DFT-LDA predicts that Ge3Sc2Se3Te3 (space group R3m) has a density of states within about 0.4 eV of the Fermi energy of 0.225 states/eV per atom.